DFT results

## Cd2GeSn3Se6 [C2/m]
DFT-LDA results
remark: doubtful: it includes the strain energy of another functional's geometry
excess enthalpy over a mechanical mixture of P4/mmm CdSnSe2 and P4/mmm GeSnSe2: 7.206 meV/atom